Simulation summary

| formula | space group | case | functional | mean width of the phonons, as a share of their frequency, at 300 K by the Boltzmann equation in r2SCAN+U [%] | share of the lattice thermal conductivity that is tunnelling between modes at 300 K by the Boltzmann equation in r2SCAN+U [%] |
|---|---|---|---|---|---|
| Mn2FeCr3O8 | R-3m | temperature: 300 | Boltzmann equation in r2SCAN+U | 0.80 | 1.23 |